Calculated properties

r²SCAN+rVV10 with HSE06 band edges predicts that FePt(100) (P4/mmm) on Sr3BiN(110) (Pm-3m) (remark: this method failed a lab check: a barrier's change between two metals on one substrate) has a p-type SBH of -0.04 eV.

r²SCAN+rVV10 with HSE06 band edges predicts that Ni2Ge(001) (Pnma) on GeTe(11-20) (R3m) (remark: this method failed a lab check: a barrier's change between two metals on one substrate) has a p-type SBH of -0.12 eV.

r²SCAN+rVV10 with HSE06 band edges predicts that TiAl3(101) (I4/mmm) on GeTe(11-20) (R3m) (remark: this method failed a lab check: a barrier's change between two metals on one substrate) has a p-type SBH of 0.22 eV.

r²SCAN+rVV10 with HSE06 band edges predicts that TiRu(110) (Pm-3m) on GeTe(11-20) (R3m) (remark: this method failed a lab check: a barrier's change between two metals on one substrate) has a p-type SBH of 0.17 eV.

r²SCAN+rVV10 with HSE06 band edges predicts that Pd2Si(11-21) (P-62m) on GeTe(11-20) (R3m) (remark: this method failed a lab check: a barrier's change between two metals on one substrate) has a p-type SBH of -0.13 eV.

r²SCAN with hybrid band edges gives amorphous Sr0.9Si0.1O1.1 on GaN (remark: a learned potential made the glass; this method missed its lab check) a valence band step from Sr0.9Si0.1O1.1 to GaN of 0.018 eV.

r²SCAN with hybrid band edges gives amorphous Sc1O1.09N0.27 on 3C-SiC (remark: a learned potential made the glass; this method failed its lab check) a valence band step from Sc1O1.09N0.27 to 3C-SiC of 0.131 eV.

r²SCAN+rVV10 with HSE06 band edges predicts that CuAl(001) (C2/m) on PtAs2(100) (Pa-3) (remark: this method failed a lab check: a barrier's change between two metals on one substrate) has a p-type SBH of 0.40 eV.

r²SCAN with hybrid band edges predicts that a GaN channel with an amorphous Sc0.7Sr0.3O1.35 dielectric (remark: a learned potential made the glass; this method missed its lab check) has a valence band step from Sc0.7Sr0.3O1.35 to GaN of 0.946 eV.

r²SCAN+rVV10 with HSE06 band edges predicts that ThN(100) (Fm-3m) on GeTe(11-20) (R3m) (remark: this method failed a lab check: a barrier's change between two metals on one substrate) has a p-type SBH of 0.08 eV.

r²SCAN with hybrid band edges gives a GaN channel with an amorphous Ba0.8Be0.2O dielectric (remark: a learned potential made the glass; this method missed its lab check) a valence band step from Ba0.8Be0.2O to GaN of -0.112 eV.